First-principles data

Crystal	Symmetry	Method	Remark	Energy of mixing from BiPTe2I2 and BiPTe2Br2 in the Pm structure [meV/atom]
monoclinic BiPTe2IBr	#6	r2SCAN+rVV10	doubtful: it includes the strain energy of another functional's geometry	3.711
monoclinic ordered BiPTe2I0.5Br1.5	#8	DFT-LDA	doubtful: it includes the strain energy of another functional's geometry	3.334